DFT results

Compound & Case & Method & Remark & Result \\
\hline
amorphous SiO$_2$ slab with 4.1 Si-bound CH$_3$ groups per nm² of surface & etch step (*O)3Si(CH3) + HCl(g) → (*O)3SiCl + CH4(g) (HCl replacing CH3), at the silicon atom originally bound to oxygen at 1.61, 1.64 and 1.66 Å and to carbon at 1.84 Å, with the 1.84 Å bond being cleaved, 1.45 nm² slab model & r²SCAN+rVV10 & may include the release of crowding strain; one patch of a glass that a learned potential made; one site of one small amorphous model & equilibrium length of the product's new Si-Cl bond 2.03 angstrom \\
non-crystalline In–Ga–Zn oxide with [In]:[Ga]:[Zn] = 3:1:1 & O atom (bonded to 4 In; 3.12 Å from the defect) at an O vacancy holding two H (charge 0; as two H on metals; the missing O was bonded to 3 In; nearest metals In at 2.0 Å, In at 2.2 Å, In at 2.5 Å, Zn at 2.6 Å and In at 3.6 Å) & LAK on r²SCAN geometries & such values missed their lab check; a learned potential made the glass & C_Q (e²qQ/h) of ¹⁷O 3.63 MHz \\
gallium zinc oxide (amorphous, 2 Ga per 1 Zn) & O atom (bonded to 3 Ga; 3.22 Å from the defect) at an O vacancy (charge +2; the missing O was bonded to 2 Ga and 1 Zn; nearest metals Zn at 2.6 Å, Ga at 2.9 Å, Ga at 3.0 Å, Ga at 3.1 Å and Ga at 3.2 Å) & LAK on r²SCAN geometries & such values missed their lab check; a learned potential made the glass & C_Q (e²qQ/h) of ¹⁷O 5.44 MHz \\
Al substituting for Si at the (110) twin boundary in MnP-type NiSi & 2.94 solute atoms per nm² & r²SCAN & - & shortest Al-Ni contact 2.39 angstrom; shortest Al-Si contact 2.52 angstrom; Bader-analysis charge state of the aluminum solute (negative = electrons gained) 2.02 e; Δδ$_n$ (normal expansion, relative to clean GB) 0.00 angstrom \\